Simulation summary

CsK2AsO4 (space group I-42m, no. 121) by r2SCAN (remark: doubtful: two programs disagree under PBEsol) → shortest As–neighbor distance in the first coordination shell 1.702 Å, largest As–ligand distance in the first coordination shell 1.702 Å
AgZnAsO4 (space group I-4, no. 82), +1.5% biaxial strain in the (001) plane, other dimensions held by r2SCAN (remark: doubtful: two programs disagree under PBEsol) → shortest As–neighbor distance in the first coordination shell 1.697 Å, largest As–ligand distance in the first coordination shell 1.697 Å
NaGaAs (space group C2/m, no. 12) by HSE06 → shortest As–neighbor distance in the first coordination shell 2.527 Å, largest As–ligand distance in the first coordination shell 3.038 Å
In3AlSb2As2 (space group C2) by HSE06 → shortest As–neighbor distance in the first coordination shell 2.483 Å, largest As–ligand distance in the first coordination shell 2.667 Å